rev-vdW-DF2//r2SCAN+rVV10 gives the etch step (*O)3SiF + HF(g) + HF(g) → (*O)2SiF2 + *OH + HF(g) (HF breaking the Si-O back bond, with a second HF as the proton's relay) on a-SiO$_2$, surface OH number density = 4.1 per nm² (at a site where one Si atom starts bonded to F at 1.59, O at 1.60, O at 1.62, O at 1.63 Å, 1.45 nm² cell) (remark: r2SCAN+rVV10 missed its lab check on barriers; a higher saddle may lie on the way; one patch of a glass that a learned potential made; one site of one small amorphous model; the reference surface relaxed to a lower form; the surface is metastable, as it has a lower form) an activation energy from the adsorbed state of 1.09 eV, an E$_{TS}$ − E$_{separated}$ reactants of -0.08 eV and a backward barrier from the adsorbed product state of 1.36 eV.